First-principles data

With harmonic transition-state theory on optB88-vdW//rev-vdW-DF2, we obtain for the reaction Ru(cymene)(tmm)* → Ru(cymene)* + tmm* on Ru(0001) precovered with 5.0 O per nm² (1.59 nm² cell, cymene: p-cymene, tmm: trimethylenemethane) (remark: the same calculation in rev-vdW-DF2 missed its lab check on clean surfaces' barriers; the path may rise further; any barrier to entering the layer is left out; only an estimate, as no saddle converged; may be too fast, as any rise to the separated fragments isn't counted) a log10 of the reaction probability per collision from the gas (300 °C, if the layer doesn't block it) of -2.9.

Calculations on Ag_i diffusion in rutile SnO2 (path: the lowest for long-range travel along one line, charge +2) with DFT-PBEsol (remark: not checked against measurements) yield a migration barrier of 0.35 eV and a migration volume (positive if pressure raises the barrier) of -0.7 Å³.

Calculations on wurtzite CdS (P6₃mc) with an Ga-for-Cd substitution of 6.25%, 1.2×10²¹ per cm³ (non-SOC calculation, ordered array of charge-neutral dopants, undoped r2SCAN+rVV10 cell parameters) with LAK on r2SCAN geometries (remark: the same calculation in HSE06 missed its lab check) yield a calculated change in the band gap on doping (between the host-like band edges) of -0.205 eV.

Calculations on a nitrogen monovacancy neighboring a carbon-on-silicon substitution in β-Si3N4 (on N bonded to 3 Si at 1.73 Å on average, magnetization 1 μB per cell at charge +2 and 0 μB per cell at charge +1) with DFT-HSE06 (remark: one charge is never the lowest (negative U)) yield a mass-weighted displacement ΔQ between the charge states (+2/+1) of 2.81 amu^½ Å and a largest displacement of an atom between the charge states (+2/+1) of 0.35 Å.